DFT results

| compound | space group | case | method | remark | result |
|---|---|---|---|---|---|
| the gas-phase insertion WOF4 + SiHCl → WO(SiHClF)F3 | - | - | ωB97X-D3(BJ) | - | W Hirshfeld charge (product) 0.80 e; Si Hirshfeld charge (product) 0.33 e |
| β-Si3N4(0001) with 6.0 NH2 and 6.0 NH per nm² | - | loss peak (mostly the scissor of NH2 bonded to Si) in the infrared difference spectrum (after less before, reacting groups only, field normal to the surface, 20 cm-1 line width) of the step N-H* + HfI4 → N-HfI3* + HI, 1.5 nm² cell | r2SCAN+rVV10 | not checked against measurements; the product may have lower forms | IR band strength lost per cell, taken as that of one line with the same peak amplitude 200 km/mol |
| HfSiO4/Si(001) interface | - | Si dangling bond (backed by two Si and one O) (charge +1; 1.1 Å into the Si from the interface; nearest its centre are Si at 0.0 Å, O at 1.6 Å and Si at 2.3 Å) in a stack | PBEsol on HSE06 geometries | atoms' shifts narrowly missed their lab check; one small model of the interface | defect-induced initial-state Si 2p core-level shift for one atom 4.0 Å from the defect center 0.23 eV; defect-induced initial-state O 1s core-level shift for one atom 4.1 Å from the defect center 0.31 eV |
| product complex of the gas-phase silylation Ni(EtCp)2 + SiH4 → Ni(EtCp)(SiH3) + EtCpH | - | triplet; EtCpH: 1-ethylcyclopentadiene | ωB97X-D3(BJ) | - | molar entropy at 298 K and 1 bar referenced to the isolated reactants -129.0 J/(mol K); net Hirshfeld charge on the first reactant moiety 0.20 e; Nα − Nβ on the first reactant fragment 1.87 |
| the transition state of the gas-phase protolysis Pt(CH3O)F5 + CH3OH → Pt(CH3O)2F4 + HF | - | triplet path, step 2 of 2 | ωB97X-D3(BJ) | - | d(Pt–F) for the bond broken by the reaction 2.41 Å; Mayer bond index of the Pt-F bond that the reaction cleaves 0.21; d(H–O) for the bond broken by the reaction 3.33 Å; Mayer bond index of the H-O bond that the reaction cleaves 0.00; distance between the Pt and O atoms that become bonded in the reaction 2.80 Å; Pt-O Mayer bond order (bond formed by the reaction) 0.11 |
| Int2 (MoO2(OH)-OMoO2OH + HF, Mo–O cleavage, MoO3 cluster model, aq.) | - | 6 further explicit waters, etchant at 1 mol/L, a path on which the metal first binds the new group; at this point: with the bond whole and a new group other than water on the metal | ωB97M-V/SMD//B3LYP-D4 | - | Wiberg bond index of the Mo–O bond to the leaving group 0.64; IAO-derived charge of the molybdenum center 1.94 e; leaving O atom charge (IAO) -0.81 e; Mo–F Wiberg index for the newly created bond 0.58 |
| AlF3 | - | recoiling Al atom, α-AlF3 structure, bonded to 6 F, 176-atom cell at 0 K, kicked about 3° off [11-20], 38° from pointing at a bonded neighbour, on a line that passes 0.2 Å from the Al atom 4.8 Å ahead | r2SCAN molecular dynamics | - | maximum displacement of the primary knock-on atom after a recoil of 35.7 eV 2.56 Å; maximum displacement of the primary knock-on atom after a recoil of 42.8 eV 2.76 Å; maximum displacement of the primary knock-on atom after a recoil of 51.4 eV 2.99 Å; maximum displacement of the primary knock-on atom after a recoil of 56.3 eV 3.11 Å; maximum displacement of the primary knock-on atom after a recoil of 61.6 eV 3.23 Å |
| N dangling bond backed by three Al, with the N replaced by Se, near the Al2O3/Al0.25Ga0.75N(0001) interface | - | 1.3 Å inside Al0.25Ga0.75N from interface 2, Al2O3/Al0.25Ga0.75N on the (000-1) N face | HSE06 | one site in one model; a metastable level; the carrier is trapped on other atoms nearby; this method missed its lab check | Et − Ev (+1/0), Al0.25Ga0.75N 0.62 eV |
| oxidation by H2O2(aq) combined with F⁻ of the germanium-silicon bond in the GeH(SiH3)2-SiH3 cluster used to model SiGe | - | multi-step oxidation pathway, 3 extra explicit waters, 1 mol L⁻¹ pre-associated etchant | r2SCAN-D4/SMD//B3LYP-D4 | this method missed its lab check | ΔG of the reactant complex vs. separated reactants (25 °C) 27.3 kJ mol⁻¹; Gibbs free energy of the first transition state (Si-F bond formation) relative to the separated reactants at 25 °C 47.8 kJ mol⁻¹; intermediate Gibbs free energy w.r.t. reactants at infinite separation (unbroken bond, 25 °C) 39.0 kJ mol⁻¹; Gibbs energy of the second transition state relative to the separated reactants (Ge-O forms, Si-O forms, Ge-Si breaks, O-O breaks and H transfer, 25 °C) 61.6 kJ/mol; ΔG of the product complex vs. separated reactants (25 °C) -382.4 kJ mol⁻¹ |
| Al(N(CH3)2) adsorbed on Al-terminated NiAl(100) | - | - | rev-vdW-DF2 | - | shortest adsorbate-surface Al-Al bond length 2.62 Å; shortest N–Al bond length between adsorbate and surface 2.03 Å; Al–N bond length in the adsorbate 1.99 Å; C–N bond length in the adsorbate 1.48 Å |
| V_O near the orthorhombic HfO2(100)/amorphous SiO2 interface | - | interface 2, 3.0 Å deep in orthorhombic HfO2, Hf coordination 4 | HSE06 | one site in one model; shallow levels aren't counted; the defect moves or rebonds away from this site; a nearby site is lower; a lower state of another sort isn't counted | q_stable at EF = E_VBM of orthorhombic HfO2 2 e; stable charge state with the Fermi level at the CBM of orthorhombic HfO2 -2 e |
| Si(100)-(2×1):H with one H bonded to each Si of every dimer | - | band of the Hf-O stretch of O bonded to C and Hf (mixed with the O-C stretch of CH3 bonded to O; 2 modes per cell) at the reacting site after the step Si-H* + Hf(OMe)4 → Si-Hf(OMe)3* + MeOH, in-plane cell area of 1.2 nm² | r2SCAN+rVV10 | the product may have lower forms | ω_harm (lowest mode of the band) 497 cm-1; ω_harm (highest mode of the band) 505 cm-1 |
| hydroxylated anatase TiO2(001) surface (4.7 terminal OH/nm²) | - | C atom (in C6H15O3Ti; bonded to 2 H, O and C; one of 3 alike) of the adsorbed product of the step O-H* + Ti(OEt)4 → O-Ti(OEt)3* + EtOH, θ = 0.78 nm⁻² | r2SCAN on r2SCAN+rVV10 geometries | the real surface's full reconstruction is left out; the product may have lower forms | ground-state Bader charge of C 0.52 e; atoms-in-molecules (AIM) charge on C with the core vacancy present and its charge counted -0.52 e; Bader electrons gained by the adsorbate upon core-hole creation (overestimates the charge transfer) 0.17; range of initial-state C 1s core-level shifts among like atoms (max − min) 0.27 eV |
| amorphous indium gallium oxide with an atomic In:Ga ratio of 2:1 | - | In atom (bonded to 5 O; to 6 O without the defect; 2.43 Å from the defect) at an O vacancy (charge +2; the missing O was bonded to 4 In; nearest metals In at 2.3 Å, In at 2.4 Å, In at 2.5 Å, In at 2.8 Å and In at 3.0 Å) | LAK on r2SCAN geometries | such values missed their lab check, which had only other elements; a learned potential made the glass | indium-115 quadrupolar coupling C_Q -216 MHz |
| alpha-quartz O2Si | - | Sn-Cu pair (Sn_Si–Cu_i), charge +2, spin 1/2, about C1 symmetry, nucleus: Cu with 4 O at 1.87 to 2.22 Å, part of the defect and with the most spin | DD-PBE0 on HSE06 geometries | transition-metal guests' couplings missed their lab check; much of the isotropic part may be the PAW potential's error; the orbital term is left out, and may be large | ⁶³Cu isotropic hyperfine constant -7.72 MHz |
| Al3Sc | #221 | self-supporting film (orientation (111), thickness 3.07 nm), slab of 13 atomic layers, ordered F adlayer (3.5 atoms/nm²) on the top surface | r²SCAN | this method missed its lab check on elements' work functions | WF (avg. of top and bottom faces) 4.38 eV |
| 4H-SiC (P63mc) doped with 7.6×10²⁰ cm⁻³ In (1.56% of the Si sublattice) | - | neutral dopant in a periodic supercell, hexagonal site with 4 C neighbors, undoped r2SCAN lattice parameters, 3m site symmetry, without SOC | TASK on r2SCAN geometries | not checked against measurements; another form is close in energy, and other methods may prefer it; its carriers are neither clearly free nor bound | doping-induced conduction band edge shift (aligned at the host cores) 0.055 eV; band-unfolding weight of the CBM state 98 %; In contribution to the conduction band minimum 0.9 %; minority-minus-majority spin splitting of the conduction band minimum (CBM) 0.001 eV |
| zinc and tin co-doped zinc blende AlN, 8.33 at.% Zn and 8.33 at.% Sn on the cation sublattice | - | zero stress, one Al40Zn4Sn4N48 special quasirandom structure (SQS) | LDA | not checked against measurements | a-axis lattice constant 4.402 Å |
| bare Cr2O3(01-12) | - | reaction Cr* + 3 HCOOH(g) → Cr vacancy holding 3 H + Cr(HCOO)3(g) at a top Cr atom (originally bonded to 5 O), 1.32 nm² cell | r2SCAN+rVV10 | this method missed its lab check on which materials etch; the last uptake includes an O atom's return to its site | overall reaction energy per removed atom -1.15 eV |
| MoN | Pnma | Hf on Mo's site | r²SCAN | - | QTAIM atomic charge q(Hf) 2.07 e; atomic magnetic moment of hafnium 0 μB; trace of the relaxation volume tensor 2.8 Å3; shortest Hf-N interatomic distance 2.18 Å; shortest Hf-Mo interatomic distance 2.77 Å |
| B-Nb2O5 | #15 | vanadium incorporated on the Nb sublattice, Δμi = 0 for all elements, relative to the elemental phases | r2SCAN with HSE06 band edges | not checked against measurements | defect formation enthalpy with the Fermi energy at midgap 1.81 eV; most stable charge state with the Fermi level at midgap 0.00 e |
| WSe2 | - | recoiling W atom, 2H polytype, bonded to 6 Se, 150-atom cell at 0 K, at r2SCAN+rVV10's lattice, kicked about 3° off [0001], 48° from pointing at a bonded neighbour, on a line that passes 0.2 Å from the Se atom 4.9 Å ahead, one trajectory after a recoil of 17.2 eV | r2SCAN molecular dynamics | - | PKA displacement magnitude Δr(t = 97.23 fs) 2.05 Å; PKA displacement magnitude Δr(t = 141.22 fs) 2.64 Å; PKA displacement magnitude Δr(t = 211.38 fs) 2.97 Å; PKA displacement magnitude Δr(t = 316.38 fs) 2.60 Å; PKA displacement magnitude Δr(t = 473.88 fs) 2.36 Å |
| dissociation of adsorbed CH2CO into adsorbed CH2C and O on Ir(100) | - | - | harmonic transition-state theory on r2SCAN+rVV10//rev-vdW-DF2 | the same calculation in rev-vdW-DF2 missed its lab check on barriers | log10 of the forward rate constant in s⁻¹ at 200 °C 4.2; log10 of the forward rate constant in s⁻¹ at 300 °C 5.8; log10 of the forward rate constant in s⁻¹ at 400 °C 6.9; log10 of the backward rate constant in site⁻¹ s⁻¹ at 300 °C and unit coverages 6.3; log₁₀ of the surface reaction probability per collision from the gas phase at 300 °C 0.0 |
| zincite (OZn) | - | Ag-Si pair (Ag_Zn–Si_Zn), charge +1, atom: Si with 4 O at 1.63 to 1.67 Å, part of the defect | HSE06 ΔSCF on r2SCAN geometries | such values missed their lab check; the frozen core may make Si's shifts 10 to 20% too large | Si 2p binding energy minus that of silicon substituting for zinc in charge state +2 -0.50 eV |